First-principles data

## TiN in Fm-3m, interstitial Cl, another low site, Cl takes a site of N and pushes that atom out, Cl next to 6 Ti and 10 N, host N displaced off the lattice sites, 0.13 Å from the nearest ideal N site
RPBE on rescaled r²SCAN geometries results
remark: not checked against measurements; the small cell strains the interstitial, raising its energy
energy relative to the most stable r2SCAN site (Cl with 6 Ti and 6 N neighbors, host N displaced off the lattice sites) excluding zero-point energy: 0.11 eV

## CuAl2 in I4/mcm, I_i, another low-energy configuration, substitutional I on the Al sublattice with the ejected Al left off-lattice, I with 4 Cu and 12 Al neighbors and 0.18 Å from the closest Al site of the perfect crystal
r²SCAN results
remark: not checked against measurements; the small cell strains the interstitial, raising its energy
relative energy (above r2SCAN's most stable site, which has I next to 8 Al and 4 Cu, host Al displaced off the lattice sites; without zero-point energy): 0.04 eV

## TaN in P-6m2, interstitial C, another low site, C takes a site of N and pushes that atom out, C next to 6 Ta, host N displaced off the lattice sites, 0.03 Å from the nearest ideal N site
PBEsol on rescaled r²SCAN geometries results
remark: not checked against measurements
relative energy (above r2SCAN's most stable site, which has C next to 1 N, host N displaced off the lattice sites; without zero-point energy): -0.03 eV

## NiSi in Pnma, H_i, another low-energy site, H with 2 Ni and 2 Si neighbors, 1.58 Å from the nearest ideal Ni lattice position
r²SCAN results
remark: not checked against measurements
energy relative to the most stable r2SCAN site (H with 3 Ni and 2 Si neighbors) excluding zero-point energy: 0.25 eV

## RuSi in Pm-3m, O_i, another low-energy site, O with 2 Si and 2 Ru neighbors, 1.60 Å from the nearest ideal Si lattice position
RPBE on rescaled r²SCAN geometries results
remark: not checked against measurements
energy relative to the most stable r2SCAN site (O with 2 Si neighbors) excluding zero-point energy: 0.02 eV

## Mo3Al in Pm-3n, O_i, another low-energy site, O with 1 Al and 2 Mo neighbors, 1.41 Å from the nearest ideal Al lattice position
r²SCAN+rVV10 on rescaled r²SCAN geometries results
remark: not checked against measurements
energy relative to the most stable r2SCAN site (O with 1 Al and 3 Mo neighbors) excluding zero-point energy: 0.11 eV

## Mo3Si in Pm-3n, H_i, alternative low-energy interstitial position, H with 3 Mo and 1 Si neighbours, 1.75 Å from the nearest Si site of the perfect lattice
r²SCAN results
remark: not checked against measurements
energy relative to the most stable r2SCAN site (H with 4 Mo neighbors) excluding zero-point energy: 0.12 eV

## RhSi in Pnma, O_i, another low-energy site, O with 1 Si and 3 Rh neighbors, 1.20 Å from the nearest ideal Si lattice position
PBEsol on rescaled r²SCAN geometries results
remark: not checked against measurements
energy relative to the most stable r2SCAN site (O with 3 Si and 1 Rh neighbors) excluding zero-point energy: 0.36 eV

## Pd2Si in P-62m, O_i, alternative low-energy site, O coordinated by 2 Si, 1.75 Å from the nearest ideal Si position
RPBE on rescaled r²SCAN geometries results
remark: not checked against measurements
relative energy (above r2SCAN's most stable site, which has O next to 2 Si, host Si displaced off the lattice sites; without zero-point energy): 0.06 eV

## Ti2AlN in P6_3/mmc, H_i, another low-energy site, H with 3 Al and 2 Ti neighbors, 1.72 Å from the nearest ideal Al lattice position
PBEsol on rescaled r²SCAN geometries results
remark: not checked against measurements
energy relative to the most stable r2SCAN site (H with 1 Al and 3 Ti neighbors) excluding zero-point energy: 0.16 eV

## Mo in Im-3m, Cl_i, alternative low-energy site, Cl coordinated by 6 Mo, 1.58 Å from the nearest ideal Mo position
r²SCAN+rVV10 on rescaled r²SCAN geometries results
remark: not checked against measurements
energy relative to the most stable r2SCAN site (Cl with 4 Mo neighbors) excluding zero-point energy: 0.12 eV

## Cu in Fm-3m, interstitial P, another low site, P next to 7 Cu, 1.56 Å from the nearest ideal Cu site
r²SCAN results
remark: not checked against measurements
relative energy (above r2SCAN's most stable site, which has P next to 6 Cu, host Cu displaced off the lattice sites; without zero-point energy): 0.04 eV

## Nb2N in P-31m, H_i, another low-energy site, H with 6 Nb and 2 N neighbors, 2.17 Å from the nearest ideal Nb lattice position
RPBE on rescaled r²SCAN geometries results
remark: not checked against measurements
energy relative to the most stable r2SCAN site (H with 6 Nb and 2 N neighbors) excluding zero-point energy: 0.04 eV

## AuAl2 in Fm-3m, H_i, alternative low-energy interstitial position, H with 1 Au and 2 Al neighbours, 1.56 Å from the nearest Al site of the perfect lattice
r²SCAN results
remark: not checked against measurements
energy relative to the most stable r2SCAN site (H with 1 Au and 2 Al neighbors) excluding zero-point energy: 0.00 eV

## PtAl2 in Fm-3m, Cl_i, another low-energy configuration, substitutional Cl on the Al sublattice with the ejected Al left off-lattice, Cl with 4 Pt and 4 Al neighbors and 0.41 Å from the closest Al site of the perfect crystal
r²SCAN results
remark: not checked against measurements; a lower, broken-up form of the interstitial isn't counted
energy relative to the most stable r2SCAN site (Cl with 3 Pt and 4 Al neighbors, host Al displaced off the lattice sites) excluding zero-point energy: 0.03 eV

## TiSi2 in Cmcm, interstitial H, another low site, H next to 2 Si and 2 Ti, 1.56 Å from the nearest ideal Si site
PBEsol on rescaled r²SCAN geometries results
remark: not checked against measurements
energy relative to the most stable r2SCAN site (H with 2 Si and 2 Ti neighbors) excluding zero-point energy: 0.05 eV

## Ta2N in P-31m, H_i, another low-energy site, H with 6 Ta and 2 N neighbors, 2.14 Å from the nearest ideal Ta lattice position
PBEsol on rescaled r²SCAN geometries results
remark: not checked against measurements
energy relative to the most stable r2SCAN site (H with 6 Ta and 2 N neighbors) excluding zero-point energy: 0.06 eV

## Ru in P63/mmc, interstitial Cl, another low site, Cl next to 4 Ru, 1.50 Å from the nearest ideal Ru site
r²SCAN+rVV10 on rescaled r²SCAN geometries results
remark: not checked against measurements; the small cell strains the interstitial, raising its energy
energy relative to the most stable r2SCAN site (Cl with 6 Ru neighbors) excluding zero-point energy: 0.11 eV

## IrAl in Pm-3m, interstitial N, another low site, N next to 4 Al and 2 Ir, 1.50 Å from the nearest ideal Ir site
r²SCAN+rVV10 on rescaled r²SCAN geometries results
remark: not checked against measurements; the real crystal is probably full of vacancies, unlike this ideal one
energy relative to the most stable r2SCAN site (N with 4 Al and 2 Ir neighbors) excluding zero-point energy: 0.00 eV

## Rh in Fm-3m, He_i, alternative low-energy site, He coordinated by 4 Rh, 1.65 Å from the nearest ideal Rh position
RPBE on rescaled r²SCAN geometries results
remark: not checked against measurements
energy relative to the most stable r2SCAN site (He with 6 Rh neighbors) excluding zero-point energy: 0.18 eV

## Ru2Al3 in I4/mmm, O_i, another low-energy site, O with 2 Al and 4 Ru neighbors, 1.54 Å from the nearest ideal Al lattice position
PBEsol on rescaled r²SCAN geometries results
remark: not checked against measurements
energy relative to the most stable r2SCAN site (O with 3 Al and 1 Ru neighbors) excluding zero-point energy: 0.27 eV

## TiSi in Pnma, interstitial O, another low site, O next to 4 Ti and 2 Si, 1.91 Å from the nearest ideal Ti site
r²SCAN+rVV10 on rescaled r²SCAN geometries results
remark: not checked against measurements
energy relative to the most stable r2SCAN site (O with 1 Si and 3 Ti neighbors) excluding zero-point energy: 0.09 eV

## ZrSi2 in Cmcm, H_i, another low-energy site, H with 1 Si and 2 Zr neighbors, 1.47 Å from the nearest ideal Si lattice position
PBEsol on rescaled r²SCAN geometries results
remark: not checked against measurements
energy relative to the most stable r2SCAN site (H with 2 Si and 2 Zr neighbors) excluding zero-point energy: 0.05 eV

## W in Pm-3n, interstitial H, another low site, H next to 4 W, 1.79 Å from the nearest ideal W site
RPBE on rescaled r²SCAN geometries results
remark: not checked against measurements
energy relative to the most stable r2SCAN site (H with 4 W neighbors) excluding zero-point energy: 0.22 eV

## TiAl3 in I4/mmm, O_i, another low-energy site, O with 1 Ti and 4 Al neighbors, 1.83 Å from the nearest ideal Ti lattice position
PBEsol on rescaled r²SCAN geometries results
remark: not checked against measurements
energy relative to the most stable r2SCAN site (O with 3 Al and 2 Ti neighbors) excluding zero-point energy: 0.00 eV

## Ti in P6_3/mmc, H_i, alternative low-energy site, H coordinated by 4 Ti, 1.76 Å from the nearest ideal Ti position
RPBE on rescaled r²SCAN geometries results
remark: not checked against measurements
energy relative to the most stable r2SCAN site (H with 6 Ti neighbors) excluding zero-point energy: 0.06 eV